1. tetragonal Hf2Ta2Pd in I4/mmm: r²SCAN width of hyperbolic range 0.00 eV, mean interband ε2 from 800 to 2500 nm 46
2. tetragonal LaCu2Zn2 in I4/mmm: r²SCAN width of hyperbolic range 0.00 eV, mean interband ε2 from 800 to 2500 nm 45
3. Mg2Cu in Fddd: r²SCAN width of hyperbolic range 0.00 eV, mean interband ε2 from 800 to 2500 nm 72
4. trigonal Mg3RhCu2 in P-3m1: r²SCAN width of hyperbolic range 0.00 eV, mean interband ε2 from 800 to 2500 nm 28
5. tetragonal Mg3In in I4/mmm: r²SCAN width of hyperbolic range 0.00 eV, mean interband ε2 from 800 to 2500 nm 47
6. orthorhombic SrIrGe2 in Cmcm: r²SCAN width of hyperbolic range 0.00 eV, mean interband ε2 from 800 to 2500 nm 28
7. rhombohedral Mg2Co3Zn in R-3m: r²SCAN width of hyperbolic range 0.00 eV, mean interband ε2 from 800 to 2500 nm 39
8. tetragonal Zn5Al4 in I4/mmm: r²SCAN width of hyperbolic range 0.00 eV, mean interband ε2 from 800 to 2500 nm 19
9. orthorhombic Ca4Ag3Sn in Pmm2: r²SCAN width of hyperbolic range 0.00 eV, mean interband ε2 from 800 to 2500 nm 31
10. hexagonal Ag2Zn in P-62m: r²SCAN width of hyperbolic range 0.00 eV, mean interband ε2 from 800 to 2500 nm 32
11. tetragonal Zn2GaAl9 in P4/mmm: r²SCAN width of hyperbolic range 0.00 eV, mean interband ε2 from 800 to 2500 nm 55
12. orthorhombic CaAg5Ga2 in Immm: r²SCAN width of hyperbolic range 0.00 eV, mean interband ε2 from 800 to 2500 nm 41
13. tetragonal Y2Ni4IrGe3 in P-4m2: r²SCAN width of hyperbolic range 0.00 eV, mean interband ε2 from 800 to 2500 nm 34
14. MnNi3Zn4 in Immm: r²SCAN width of hyperbolic range 0.00 eV, mean interband ε2 from 800 to 2500 nm 46
15. tetragonal CaNiAs2 in I4/mmm: r²SCAN width of hyperbolic range 0.28 eV, mean interband ε2 from 800 to 2500 nm 33
16. monoclinic Pd8P2Te in C2/m: r²SCAN width of hyperbolic range 0.00 eV, mean interband ε2 from 800 to 2500 nm 43